Simulation summary

Crystal  Case  Method  Remark  Result
aqueous reaction H7FO12Si8 (SMILES F[Si]12O[SiH]3O[SiH]4O[SiH]5O[SiH](O3)O[SiH](O[SiH](O5)O[SiH](O4)O1)O2) + H2O → H9FO13Si8 (SMILES O[SiH]1O[SiH]2O[SiH]3O[SiH](O1)O[SiH]1O[SiH](O3)O[SiH](O2)O[Si](O)(F)O1)  1 molar in pure water, molecules treated as undissociated, explicit solvent omitted  ωB97M-V/C-PCM//B3LYP-D4  checked against only a few measurements  ΔG_rxn at 25 °C 18.5 kJ mol⁻¹
reaction of Sn(OH)₃(OGa(OH)₂(H₂O)) with H₃PO₄ in water to give Sn(OH)₃(OP(O)(OH)₂) and Ga(OH)₃(H₂O)  1 molar in pure water, molecules treated as undissociated, explicit solvent omitted  LC-ωPBE-D3(BJ)/SMD//B3LYP-D4  checked against only a few measurements  ΔG_rxn at 25 °C -6.8 kJ mol⁻¹
reaction HF + GeH₄ → GeH₃F + H₂ in aqueous solution  1 molar in pure water, molecules treated as undissociated, explicit solvent omitted  ωB97M-V/SMD//B3LYP-D4  checked against only a few measurements; the continuum hydrates HF too weakly  ΔG_rxn at 25 °C -30.3 kJ mol⁻¹; electronic energy of reaction -26.2 kJ mol⁻¹
reaction Br₂ + Ge(OH)₂(SiH₃)₂ → GeBr(OH)₂(SiH₃) + SiH₃Br in aqueous solution  1 molar in pure water, molecules treated as undissociated, explicit solvent omitted  PBE0-D3(BJ)/SMD//B3LYP-D4  checked against only a few measurements  ΔG_rxn at 25 °C -265.5 kJ mol⁻¹
reaction H₂O₂ + SiH₂(GeH₃)₂ → H₂O + SiH₂(GeH₃)(OGeH₃) in aqueous solution  1 molar in pure water, molecules treated as undissociated, explicit solvent omitted  ωB97M-V/C-PCM//B3LYP-D4  checked against only a few measurements  ΔG_rxn at 25 °C -415.4 kJ mol⁻¹
reaction S(O)₂(OH)(OOH) + Si(OH)₃(CH₂SiH₃) → H₂SO₄ + Si(OH)₃(OCH₂SiH₃) in aqueous solution  1 molar in pure water, molecules treated as undissociated, explicit solvent omitted  LC-ωPBE-D3(BJ)/SMD//B3LYP-D4  checked against only a few measurements  ΔG_rxn at 25 °C -329.5 kJ mol⁻¹
aqueous reaction H10N6Si4 (SMILES N1[SiH]2N[SiH]3N[SiH]1N[SiH](N2)N3) + H2O → H12N6OSi4 (SMILES N[SiH]1N[SiH]2N[SiH](O)N[SiH](N1)N2)  1 molar in pure water, molecules treated as undissociated, explicit solvent omitted  ωB97M-V/SMD//B3LYP-D4  checked against only a few measurements  ΔG_rxn at 25 °C -86.0 kJ mol⁻¹; electronic energy of reaction -117.1 kJ mol⁻¹
the aqueous reaction H2O + B(OH)2(OB(OH)2) → B(OH)3 + B(OH)3  undissociated molecules at 1 mol/L in pure water, no explicit solvent  ωB97M-V/SMD//B3LYP-D4  checked against only a few measurements  ΔG_rxn at 25 °C -18.6 kJ mol⁻¹; electronic energy of reaction -5.6 kJ mol⁻¹
solution-phase reaction H₃PO₄ + Si(OH)(OSiH₃)(NHSiH₃)₂ → Si(OH)(NHSiH₃)₂(OP(O)(OH)₂) + SiH₃(OH) (solvent: water)  1 molar in pure water, molecules treated as undissociated, explicit solvent omitted  ωB97M-V/SMD//B3LYP-D4  checked against only a few measurements  ΔG_rxn at 25 °C 4.5 kJ mol⁻¹; electronic energy of reaction 0.3 kJ mol⁻¹
reaction HF + Si(GeH₃)₂(OSiH₃)₂ → SiF(GeH₃)(OSiH₃)₂ + GeH₄ in aqueous solution  1 molar in pure water, molecules treated as undissociated, explicit solvent omitted  ωB97M-V/SMD//B3LYP-D4  checked against only a few measurements; the continuum hydrates HF too weakly  ΔG_rxn at 25 °C -145.7 kJ mol⁻¹; electronic energy of reaction -137.6 kJ mol⁻¹
aqueous reaction H8F2O5Si5 (SMILES F[Si]1(F)O[SiH2]O[SiH2]O[SiH2]O[SiH2]O1) + H2O → SiF2(OH)(OSiH2OSiH2OSiH2OSiH2OH)  1 molar in pure water, molecules treated as undissociated, explicit solvent omitted  LC-ωPBE-D3(BJ)/SMD//B3LYP-D4  checked against only a few measurements  ΔG_rxn at 25 °C 24.2 kJ mol⁻¹
the aqueous reaction H2O + Si(OH)2(CH2SiH3)2 → SiH3(CH3) + Si(OH)3(CH2SiH3)  undissociated molecules at 1 mol/L in pure water, no explicit solvent  PBE0-D3(BJ)/SMD//B3LYP-D4  checked against only a few measurements  ΔG_rxn at 25 °C -90.9 kJ mol⁻¹
reaction SiF(OH)₂(CH₃) + HF → CH₄ + SiF₂(OH)₂ in aqueous solution  1 molar in pure water, molecules treated as undissociated, explicit solvent omitted  ωB97M-V/C-PCM//B3LYP-D4  checked against only a few measurements  ΔG_rxn at 25 °C -128.7 kJ mol⁻¹
reaction CH₃C(O)OOH + GeHF₃ → CH₃COOH + GeF₃(OH) in aqueous solution  1 molar in pure water, molecules treated as undissociated, explicit solvent omitted  DLPNO-CCSD(T)/CBS//B3LYP-D4 plus ωB97M-V/SMD solvation  checked against only a few measurements  ΔG_rxn at 25 °C -362.5 kJ mol⁻¹
reaction H₂O₂ + SiH(GeH₃)₂(SiH₃) → H₂O + SiH(GeH₃)₂(OSiH₃) in aqueous solution  1 molar in pure water, molecules treated as undissociated, explicit solvent omitted  ωB97M-V/C-PCM//B3LYP-D4  checked against only a few measurements  ΔG_rxn at 25 °C -483.1 kJ mol⁻¹
reaction HF + SiH₃(GeH₃) → SiH₂F(GeH₃) + H₂ in aqueous solution  1 molar in pure water, molecules treated as undissociated, explicit solvent omitted  r2SCAN-D4/SMD//B3LYP-D4  checked against only a few measurements; the continuum hydrates HF too weakly  ΔG_rxn at 25 °C -86.2 kJ mol⁻¹